Computed values

At the r2SCAN on r2SCAN+rVV10 geometries level, a C atom (in a molecule with no bond to the surface; bonded to 2 H, O and C; C-O 1.44 Å, C-C 1.51 Å) of intact adsorbed (3-aminopropyl)triethoxysilane on a-SiO2 (4.1 OH/nm²) (0.69 nm⁻² coverage) (remark: one small patch, and a learned potential made the glass; the surface is metastable, as it has a lower form) shows a Bader charge of C (ground state) of 0.46 e, a Bader charge of C (with the core hole, counting its charge) of -0.57 e and an adsorbate's gain of Bader electrons with the core hole (which overstates the charge transfer) of 0.04.